Cd$_{3}$Se$_{2}$Te (#44), substitutional sulfur impurity at the selenium site (SSe), 1/10 substitution by GGA-PBEsol -> substitutional energy -0.09 eV
GST124 (#160), substitutional copper impurity at the germanium site (CuGe), 1/4 substitution by r²SCAN (remark: doubtful: it includes the strain energy of another functional's geometry) -> substitutional energy 0.38 eV
Ru3Sn7 (Im-3m), Cu substituting for Sn (7-fold site), 1 in 28 by GGA-PBEsol (remark: doubtful) -> substitutional energy 2.01 eV
K4MgCdSn2 (P-6m2), Sr substituting for K (next to 4 K, 3 Mg and 4 Sn), 1 in 16 by MS1 (remark: doubtful: it includes the strain energy of another functional's geometry) -> substitutional energy -0.37 eV
MnFe$_{4}$ (#166), substitutional chromium impurity at the manganese site (CrMn), 1/7 substitution by r²SCAN (remark: doubtful) -> substitutional energy -2.41 eV
Pd$_{6}$SnTe$_{2}$ (#8), substitutional titanium impurity at the tin site (TiSn), 1/4 substitution by HSE -> substitutional energy -0.38 eV
Mg$_{2}$SnSiAs$_{4}$ (#82), substitutional indium impurity at the magnesium site (InMg) (site 2 of 2), 1/10 substitution by HSE (remark: doubtful: the k-mesh, or the interpolation on it, may be too coarse) -> substitutional energy 1.56 eV
C11b Cr$_{2}$Al (#139), substitutional gold impurity at the chromium site (AuCr), 1/18 substitution by r²SCAN -> substitutional energy 0.42 eV
Au$_{3}$Ag$_{3}$Ga (#176), substitutional lead impurity at the gallium site (PbGa), 1/4 substitution by r²SCAN -> substitutional energy 0.58 eV
lithium titanium pyrophosphate (#4), substitutional arsenic impurity at the phosphorus site (AsP) (site 2 of 2), 1/8 substitution by mBEEF (remark: doubtful: it includes the strain energy of another functional's geometry) -> substitutional energy 3.52 eV
Mo$_{2}$RuAl$_{5}$ (#123), substitutional iron impurity at the ruthenium site (FeRu), 1/4 substitution by optB88-vdW (remark: doubtful: it includes the strain energy of another functional's geometry) -> substitutional energy -0.47 eV
orthorhombic barium orthosilicate (#62), substitutional lutetium impurity at the barium site (LuBa) (7-fold site), 1/8 substitution by GGA-PBEsol -> substitutional energy 1.84 eV
AlB2-type scandium diboride (#191), substitutional vanadium impurity at the scandium site, 1/8 substitution by PET-OMat-S (machine-learned potential) -> substitutional energy 0.07 eV
InGa$_{3}$Al$_{4}$As$_{8}$ (#8), substitutional selenium impurity at the arsenic site (SeAs) (site 5 of 8), 1/24 substitution by GGA-PBEsol (remark: doubtful) -> substitutional energy 0.29 eV
Hf$_{3}$ZrO (#1), substitutional carbon impurity at the oxygen site (CO) (next to 5 Hf and 1 Zr), 1/6 substitution by GAM (remark: doubtful: it includes the strain energy of another functional's geometry) -> substitutional energy 3.64 eV
Cu2HgGeS2Se2 (C2), Bi substituting for Se, 1 in 8 by GGA-PBEsol -> substitutional energy 1.40 eV